Calculated properties

α-cristobalite SiO2(101) with 4.9 single silanols per nm², surface O atom (bonded to Si, and to Si of the adsorbate; 0.3 Å below the adsorbate-free surface's top heavy atom) beside the adsorbed product of the step O-Si(nPr)(OMe)2* + H2O → O-Si(OH)(OMe)2* + C3H8 (earlier: Si(nPr)(OMe)3 binds at O-H and loses OMe as MeOH), coverage 0.61 per nm² by r2SCAN ΔSCF on r2SCAN+rVV10 geometries (remark: its lab check passed, but had no case like this; the product may have lower forms) -> O 1s BE (vs. E_vac of the adsorbate-free surface, one-point calibration to experiment) 538.00 eV, ΔBE(O 1s) vs. the substrate peak 0.03 eV, O 1s XPS shift due to initial-state effects, measured from the substrate's own peak 0.00 eV, ΔBE_final(O 1s) vs. substrate peak 0.03 eV
octafluorocyclobutane adsorbed on bare TiN(100), coverage 0.86 per nm², intact by r2SCAN+rVV10 (remark: at best metastable, as a reacted form is lower in r2SCAN+rVV10) -> surface preparation energy (distortion to the adsorption geometry) 0.00 eV, adsorbate strain energy (distortion/interaction analysis) 0.02 eV, interaction energy between the distorted adsorbate and distorted surface -0.53 eV, nonlocal dispersion component of E_ads -0.36 eV
aqueous cleavage of the Si-N bond of Si(NH2)3-NHSiH3 (a cluster model of silicon nitride) by acetic acid, associative attack at 1 molar etchant, with 3 more water molecules included explicitly by ωB97M-V/C-PCM//B3LYP-D4 (remark: this method missed its lab check; the change with temperature is unreliable; probably overstates the barrier, as another protonated group would leave first; ωB97M-V's Si-N barriers are far below those from measured etch rates) -> log10 of the pseudo-first-order Eyring rate constant per bond in s⁻¹ at 80 °C and 1 mol/L etchant -1.7
barium iridium boride BaIr₂B₂ (I4/mmm), geometry optimized at the r²SCAN level by r2SCAN+SOC -> ρλ along the a axis at constant λ 24.1 ×10⁻¹⁶ Ω m², resistivity–mean free path product for transport along c, constant-λ approximation 45.3 ×10⁻¹⁶ Ω m², ρ·λ (constant-MFP model, with ρ taken as 3/Tr σ) 28.6 ×10⁻¹⁶ Ω m²
CH3C(CH)C(CH2)CH3 adsorbed on Ru(10-15) by rev-vdW-DF2 -> adsorbate net charge from Bader charge analysis -0.69 e, adsorption-induced work function shift Δφ for a surface area of 1.35 nm² per adsorbate -0.55 eV, largest harmonic frequency of the adsorbed species 3066 cm-1
gas-phase reaction HCl + Si(OH)3(Si(OH)3) → SiH(OH)3 + SiCl(OH)3, second reactant: a molecular model of an oxygen vacancy, which is an Si-Si bond; surface modeled: silica by CCSD(T)//ωB97X-D3(BJ) (remark: not checked against measurements) -> enthalpic barrier at 298 K from infinitely separated reactants along the singlet reaction path 88.9 kJ mol⁻¹
wurtzite ZnO with Ca on 4.17% of the cation sites, stress-free, one quasi-random Zn46Ca2O48 cell by r2SCAN+rVV10 (remark: not checked against measurements) -> unit-cell dimension a 3.247 Å, c 5.208 Å
amorphous indium-zinc oxide (1:5 In:Zn), O atom (neighbours Zn at 1.90 Å (which has 3 O), Zn at 1.92 Å (4 O), Zn at 2.01 Å (4 O), Zn at 2.04 Å (4 O); 2.4 Å from the defect) at an O vacancy (charge +2; the missing O was bonded to 4 Zn; nearest metals Zn at 1.9 Å, Zn at 2.3 Å, Zn at 2.3 Å, Zn at 2.6 Å and Zn at 3.1 Å) by HSE06 on r2SCAN geometries (remark: such values missed their lab check; a learned potential made the glass) -> electric quadrupole coupling constant C_Q of the O-17 nucleus -2.08 MHz, EFG asymmetry parameter η 0.65
reaction H2O* + O* → 2 OH* on Si-terminated hexagonal MoSi2(10-11) by rev-vdW-DF2 (remark: this method missed its lab check) -> activation energy relative to the separately adsorbed reactants 0.09 eV
the aqueous equilibrium [Fe(H2O)6]²⁺ + C4H4O6²⁻ ⇌ [Fe(C4H4O6)(H2O)3] + 3 H2O, ligand, in any protonation state: L-tartrate by PBE0-D3(BJ)/SMD//B3LYP-D4 with no outer waters (remark: the same calculation in ωB97M-V/SMD missed its lab check; the method's mean absolute error on like measurements is 8.8 log units) -> log10 of the stability constant at 25 °C 10.2
Cu (Fm-3m), Ti on Cu's site by r²SCAN -> Ti Bader charge 1.41 e, local magnetic moment on Ti 0.0 Bohr magnetons, trace of the relaxation volume tensor 5.2 Å^3, d_min(Ti-Cu) 2.57 Å
bare GaN(10-10) surface, surface N atom (bonded to 3 Ga, and to C of the adsorbate; 0.1 Å above the adsorbate-free surface's top heavy atom) beside reacted InMe3 (split into CH3In (on Ga and N), CH3 (on N) and CH3 (on Ga)), θ = 1.01 nm⁻² by r2SCAN ΔSCF on r2SCAN+rVV10 geometries (remark: its lab check passed, but had no case like this; other products may be lower) -> N 1s BE (vs. E_vac of the adsorbate-free surface, one-point calibration to experiment) 402.76 eV, ΔBE(N 1s) vs. the substrate peak 0.97 eV, N 1s XPS shift due to initial-state effects, measured from the substrate's own peak 0.58 eV, ΔBE_final(N 1s) vs. substrate peak 0.39 eV
SiC (P6₃mc), Li interstitial at a 1SSF(3,1) on (0001), 4H structure, stacking in Zhdanov notation toward the Si-polar face, net charge +1, ΔE = E(site) − E(most stable bulk site on the polar fault's lower-energy side) by HSE06 on r2SCAN geometries (VASP) (remark: not checked against measurements; uncertain by about 0.005 eV from the potential step across the fault) -> site energy at 2.2 Å from the fault center toward the anion face, next to 4 C 0.014 eV
p(2×1)-O/Mo(110) (0.5 ML, threefold hollow), surface Mo atom (bonded to O and 10 Mo, and to N and C of the adsorbate; 1.1 Å below the adsorbate-free surface's top heavy atom) beside reacted imidazole (split into C3H3N2 (on Mo) and H (on Mo)), θ = 0.89 nm⁻² by r2SCAN+rVV10 (remark: other products may be lower) -> r(Mo-O) 2.08 Å, smallest bond length d(Mo–Mo) 2.64 Å, largest bond length d(Mo–Mo) 3.19 Å, r(Mo_surf–N_ads) 2.31 Å, r(Mo_surf–C_ads) 2.51 Å
titanium aluminum nitride TiAlN₂ (I4₁/amd), vacancy-assisted nickel migration, atomically ordered alloy, impurity substituting for nitrogen and paired with a vacant nitrogen site by RPBE on r2SCAN geometries (remark: not checked against measurements; activation energies built on it missed their lab check) -> migration barrier in all three dimensions 3.20 eV, energy of the highest solute–vacancy exchange transition state above the lowest-energy solute–vacancy pair 1.17 eV
[MoF(OH)₅]²⁻ dissolved in water, octahedral structure, 2S + 1 = 3 by ωB97M-V/SMD//B3LYP-D4 with no outer waters -> HOMO level -7.385 eV, LUMO eigenvalue (state may have diffuse character) 0.840 eV, continuum solvation energy -926.8 kJ mol⁻¹, dipole moment about the center of mass 4.87 D
the gas-phase dissociative electron attachment e⁻ + La(SH)2 → La(SH)⁻ + SH by PBE0-D3(BJ)//ωB97X-D3(BJ) (remark: not checked against measurements) -> thermochemical onset at 0 K 2.94 eV
one Fe atom on free-standing monolayer h-BN with a six-atom hole (one ring) whose 6 rim atoms each carry one H by r2SCAN+rVV10 (remark: this method missed its lab check; a lower path may be missing) -> transition-state energy for penetration relative to the free atom 0.27 eV, energy change on moving one Fe atom from the bulk to the transition state for crossing the sheet 5.15 eV, energy difference between the penetration transition state and an adatom on the pristine sheet, positive if the transition state is higher 0.66 eV
gaseous SnOBr2, name: dibromooxotin by ωB97X-D3(BJ) -> harmonic wave number ν̃ of vibration 1 of 6 in order of increasing energy 82 cm-1, harmonic wave number ν̃ of vibration 2 of 6 in order of increasing energy 128 cm-1, harmonic wave number ν̃ of vibration 3 of 6 in order of increasing energy 141 cm-1, harmonic wave number ν̃ of vibration 4 of 6 in order of increasing energy 273 cm-1, harmonic wave number ν̃ of vibration 5 of 6 in order of increasing energy 292 cm-1, harmonic wave number ν̃ of vibration 6 of 6 in order of increasing energy 864 cm-1
polar orthorhombic (Pca21) Hf₀.₅Zr₀.₅O₂ with Y on 12.5% of the cation sites and compensating vacancies on 3.12% of the O sites, zero stress, single Hf₁₄Zr₁₄Y₄O₆₂ SQS, single domain, axis 1 ∥ long axis, axis 3 ∥ P (fluorite reference) by GGA-PBEsol (remark: not checked against measurements) -> elastic modulus C44 68 GPa, elastic modulus C55 57 GPa, elastic modulus C66 93 GPa
O atom elimination from SiOBr upon gas-phase electron capture to leave the SiBr⁻ anion by PBE0-D3(BJ)//ωB97X-D3(BJ) (remark: not checked against measurements) -> thermochemical onset at 0 K 4.07 eV
a free-standing (101) film of 6 cation layers cut from tetragonal (P42/nmc) ZrO2, indexed on a 3.6 × 3.6 × 5.2 Å cell, bare, doped with 1 Ge for Zr per 45 Å² cell, dopants in the outermost cation layer by PBEsol on r2SCAN+rVV10 geometries (remark: not checked against measurements) -> Ge solution energy with rutile GeO₂ as reactant and monoclinic ZrO₂ as product 0.180 eV per Ge, E_vac offset change vs. undoped film (dopant-side face − far face) 0.00 eV
the gas-phase reaction GeH(NMe2)3 → Ge(NMe2)3 + H by a collision-limit estimate on r2SCAN-D4//PBE0-D3(BJ) (remark: not checked against measurements) -> upper-bound log10 k(p→∞) at 200 °C, with k in s⁻¹ -17.3, upper-bound log10 k(p→∞) at 300 °C, with k in s⁻¹ -11.3, upper-bound log10 k(p→∞) at 400 °C, with k in s⁻¹ -7.1
reaction Cu(hfac)2* → Cu(hfac)* + hfac* on Al-terminated θ-CuAl2(001), hfac: hexafluoroacetylacetonate by optB88-vdW//rev-vdW-DF2 (remark: the same calculation in rev-vdW-DF2 missed its lab check; it probably has a faster way to split) -> energy barrier for the surface reaction from the adsorbed initial state 0.29 eV, transition-state level on the energy profile, with the gas-phase reactant as zero -6.31 eV
L12 ScPt3 (Pm-3m), r2SCAN structure by HSE -> ballistic conductance per unit area across the (001) plane 0.687 ×10¹⁵ S/m², ballistic conductance per unit area across the (110) plane 0.705 ×10¹⁵ S/m², ballistic conductance per unit area across the (111) plane 0.739 ×10¹⁵ S/m²
CH₄_ads → CH₃_ads + H_ads on aluminum-terminated RuAl(100) by r2SCAN+rVV10//rev-vdW-DF2 (remark: the same calculation in rev-vdW-DF2 missed its lab check) -> energy barrier for the surface reaction from the adsorbed initial state 1.54 eV, transition-state level on the energy profile, with the gas-phase reactant as zero 1.41 eV
isolated neutral N–Co diatomic system, ΔE = E_pair − ΣE_atom, lowest electronic state identified by scalar-relativistic MP2 (remark: not checked against measurements) -> E_int at R = 0.4 Å 764.7 eV, E_int at R = 0.5 Å 386.3 eV, E_int at R = 0.6 Å 193.2 eV, E_int at R = 0.7 Å 100.1 eV, E_int at R = 0.8 Å 53.47 eV, E_int at R = 0.9 Å 28.47 eV
gas-phase reaction In(iPr-amd) + H2O → In(OH) + HiPr-amd, iPr-amd: N,N'-diisopropylacetamidinato by CCSD(T)//PBE0-D3(BJ) (remark: not checked against measurements; the saddle lies below the separated products; the reactants first form a complex; the barrier from the reactants' complex may be much higher) -> enthalpy of activation, ΔH‡, at T = 298 K for a single step, with separated reactants as the zero of enthalpy -17.2 kJ mol⁻¹
a free-standing (201) film of 5 cation layers cut from antipolar orthorhombic (Pbca) Hf0.5Zr0.5O2, indexed on a 10.0 × 5.2 × 5.1 Å cell, Hf and Zr in alternate planes, bare by r2SCAN+rVV10 (remark: not checked against measurements) -> bulk energy difference ΔE, parent phase minus monoclinic (P21/c) phase 21.6 meV per cation
interstitial Al in phosphosilicate glass, one P to every eight Si, charge state +3, EF at midgap, averaged over the lowest-energy site of each cell by r²SCAN (remark: not checked against measurements; the glass is a bond-switching model) -> solution energy relative to bulk Al 2.63 eV, formation energy with μ_Al set to the energy of an isolated Al atom -0.96 eV
bare W(110) slab, reaction RuCp2 → C10H9Ru* + H* (by C-H scission; RuCp2 = bis(cyclopentadienyl)ruthenium), supercell area 1.13 nm², p_gas = 10 Pa by transition-state theory on optB88-vdW//r2SCAN+rVV10 (remark: r2SCAN+rVV10 missed its lab check on sticking probabilities; crowded by its periodic images; with estimated vibrations) -> decadic logarithm of the reverse reaction rate constant, k in s⁻¹, at 250 °C 3.7, log10 of the reaction probability per impingement at T = 250 °C 0.0
Al (Fm-3m), Sb on Al's site at the intrinsic stacking fault on (111), relative to its site in the bulk by RPBE on rescaled r2SCAN geometries (VASP) (remark: not checked against measurements) -> site energy at 1.2 Å from the fault center (hexagonal stacking) -0.122 eV, segregation energy in a cubic-stacked layer 3.5 Å from the fault centre -0.020 eV